Calculated properties

When Y11Ni4Al9 (Cmmm) is calculated with DFT-r2SCAN, the calculated band gap is 0.00 eV.
We ran DFT-HSE06 on MgMnHfSe4 (Imma, orthorhombic) and found that its calculated band gap is 1.02 eV.
When Cs3Be2F8 (R-3m, rhombohedral) is calculated with DFT-HSE06, the calculated band gap is 0.00 eV.
When Ba4AgAu3 (Pmm2, orthorhombic) is calculated with DFT-r2SCAN, the calculated band gap is 0.00 eV.